Computed values

- monoclinic VW3Rh8 [C2/m]: HISS+SOC (remark: doubtful: it includes the strain energy of another functional's geometry) energy relative to the composition-weighted average of WRh2 and VRh2 in their I4/mmm forms -10.92 meV atom⁻¹